Calculated properties

crystal  symmetry  system  method  result
In2Ga3N5  I-4m2  neutral Cu interstitial, 50-atom cell, from the pure elements  PET-OMAD-S (machine-learned potential)  formation energy 2.78 eV
Au2Ag7  P-62m  (10-10) surface, 13.7 Å film  PET-OMat-S (machine-learned potential)  surface energy 0.71 J/m2
CoSn2  I4/mcm  (100) surface, 6.3 Å film  PET-OMat-S (machine-learned potential)  surface energy 0.59 J/m2
Nb2Te3  P21/m  neutral Te vacancy (3-fold site), 30-atom cell  HSE06  density of states within about 0.4 eV of the Fermi level 0.376 states/eV per atom